DFT results

Crystal	System	Functional	Remark	Result
wz-GaN:Zn,Si with 12.5% Zn and 12.5% Si as percentages of all cation sites	fully relaxed, single Ga₃₆Zn₆Si₆N₄₈ SQS, single domain	r²SCAN+rVV10	-	clamped-ion piezoelectric constant e33 -0.84 C/m²; internal-strain part of the piezoelectric constant e33 1.58 C/m²; clamped-ion elastic constant C33 476 GPa
wz-ZnO:Li,Sc with 8.33% Li and 8.33% Sc as percentages of all cation sites	fully relaxed, single Zn₄₀Li₄Sc₄O₄₈ SQS, single domain	r²SCAN+rVV10	-	clamped-ion piezoelectric constant e33 -0.60 C/m²; internal-strain part of the piezoelectric constant e33 2.00 C/m²; clamped-ion elastic constant C33 285 GPa
Ge-substituted wurtzite Al₀.₆₇Sc₀.₃₃N (cation-site fraction 12.5%) with compensating cation vacancies (cation-site fraction 4.17%)	fully relaxed, single Al₂₄Sc₁₆Ge₆N₄₈ SQS, single domain	r²SCAN+rVV10	-	clamped-ion piezoelectric constant e33 -0.54 C/m²; internal-strain part of the piezoelectric constant e33 2.82 C/m²; clamped-ion elastic constant C33 373 GPa
polar orthorhombic (Pca21) HfO2 with La on 6.25% of the cation sites and compensating vacancies on 1.56% of the O sites	(001) film at +2% biaxial strain, one quasi-random Hf30La2O63 cell, single domain, axis 1 the long one and 3 along the polarization as counted from fluorite	r²SCAN+rVV10	-	clamped-ion piezoelectric constant e33 0.54 C/m²; internal-strain part of the piezoelectric constant e33 -2.65 C/m²; clamped-ion elastic constant C33 417 GPa
La-doped wurtzite GaN with La on 33.3% of cation sites	(0001) film, +1% biaxial strain, one Ga₃₂La₁₆N₄₈ SQS, single-domain	r²SCAN+rVV10	-	clamped-ion piezoelectric constant e33 -0.97 C/m²; internal-strain part of the piezoelectric constant e33 2.21 C/m²; clamped-ion elastic constant C33 302 GPa
polar orthorhombic (Pca21) ZrO2 with Al on 6.25% of the cation sites, Ce on 3.12% of the cation sites and compensating vacancies on 1.56% of the O sites	stress-free, one quasi-random Zr29Al2CeO63 cell, single domain, axis 1 the long one and 3 along the polarization as counted from fluorite	r²SCAN+rVV10	-	clamped-ion piezoelectric constant e33 0.59 C/m²; internal-strain part of the piezoelectric constant e33 -2.39 C/m²; clamped-ion elastic constant C33 423 GPa
Hf₀.₅Zr₀.₅O₂:(Gd,F) in the polar Pca2₁ phase, 6.25% cation-site Gd and 3.12% anion-site F	0 GPa, Hf₁₅Zr₁₅Gd₂O₆₂F₂ quasirandom supercell, single configuration, single domain, 1-axis on the long axis, 3-axis on the polarization vector as defined from cubic fluorite	r²SCAN+rVV10	-	clamped-ion piezoelectric constant e33 0.60 C/m²; internal-strain part of the piezoelectric constant e33 -2.12 C/m²; clamped-ion elastic constant C33 425 GPa
Pca2_1 Hf₀.₅Zr₀.₅O₂:W with 12.5% W and 6.25% charge-compensating vacancies, both on the cation sublattice	0 GPa, Zr₁₄Hf₁₂W₄O₆₄ quasirandom supercell, single configuration, single domain, 1-axis on the long axis, 3-axis on the polarization vector as defined from cubic fluorite	r²SCAN+rVV10	the polar phase is strongly distorted; functionals disagree widely	clamped-ion piezoelectric constant e33 0.34 C/m²; internal-strain part of the piezoelectric constant e33 -1.43 C/m²
Sc-doped wurtzite GaN with Sc on 33.3% of cation sites	(0001) film, -1% biaxial strain, one Ga₃₂Sc₁₆N₄₈ SQS, single-domain	r²SCAN+rVV10	-	clamped-ion piezoelectric constant e33 -0.94 C/m²; internal-strain part of the piezoelectric constant e33 2.35 C/m²; clamped-ion elastic constant C33 371 GPa
Hf₀.₅Zr₀.₅O₂:(Nb,N) in the polar Pca2₁ phase, 6.25% cation-site Nb and 3.12% anion-site N	0 GPa, Hf₁₅Zr₁₅Nb₂O₆₂N₂ quasirandom supercell, single configuration, single domain, 1-axis on the long axis, 3-axis on the polarization vector as defined from cubic fluorite	r²SCAN+rVV10	-	clamped-ion piezoelectric constant e33 0.64 C/m²; internal-strain part of the piezoelectric constant e33 -2.17 C/m²; clamped-ion elastic constant C33 444 GPa
wz-GaN:Ca,Ta with 8.33% Ca and 4.17% Ta as percentages of all cation sites	fully relaxed, single Ga₄₂Ca₄Ta₂N₄₈ SQS, single domain	r²SCAN+rVV10	-	clamped-ion piezoelectric constant e33 -0.86 C/m²; internal-strain part of the piezoelectric constant e33 1.86 C/m²; clamped-ion elastic constant C33 414 GPa
polar orthorhombic Hf₀.₅Zr₀.₅O₂ (space group 29) with cation-site Zn at 3.12% and compensating O vacancies on 1.56% of the O sublattice	biaxially strained (0%) (001) film, one Zr₁₆Hf₁₅ZnO₆₃ special quasi-random supercell, monodomain state, direction 1 the long axis and direction 3 the polar axis, with P measured from fluorite	r²SCAN+rVV10	-	clamped-ion piezoelectric constant e33 0.60 C/m²; internal-strain part of the piezoelectric constant e33 -1.99 C/m²; clamped-ion elastic constant C33 431 GPa
polar orthorhombic (Pca21) Hf0.5Zr0.5O2 with Ga on 6.25% of the cation sites and compensating vacancies on 1.56% of the O sites	stress-free, one quasi-random Hf15Zr15Ga2O63 cell, single domain, axis 1 the long one and 3 along the polarization as counted from fluorite	r²SCAN+rVV10	-	clamped-ion piezoelectric constant e33 0.58 C/m²; internal-strain part of the piezoelectric constant e33 -1.82 C/m²; clamped-ion elastic constant C33 443 GPa
Zr-substituted wurtzite AlN (cation-site fraction 6.25%) with compensating cation vacancies (cation-site fraction 2.08%)	(0001) film, -2% biaxial strain, one Al₄₄Zr₃N₄₈ SQS, single-domain	r²SCAN+rVV10	-	clamped-ion piezoelectric constant e33 -0.53 C/m²; internal-strain part of the piezoelectric constant e33 2.55 C/m²; clamped-ion elastic constant C33 483 GPa
wz-AlN:Mg,W with 25% Mg and 8.33% W as percentages of all cation sites	fully relaxed, single Al₃₂Mg₁₂W₄N₄₈ SQS, single domain	r²SCAN+rVV10	-	clamped-ion piezoelectric constant e33 -0.44 C/m²; internal-strain part of the piezoelectric constant e33 2.28 C/m²; clamped-ion elastic constant C33 408 GPa
wurtzite Ga0.75Sc0.25N with Gd on 2.08% of the cation sites	stress-free, one quasi-random Ga35Sc12GdN48 cell, single domain	r²SCAN+rVV10	-	clamped-ion piezoelectric constant e33 -0.88 C/m²; internal-strain part of the piezoelectric constant e33 2.46 C/m²; clamped-ion elastic constant C33 375 GPa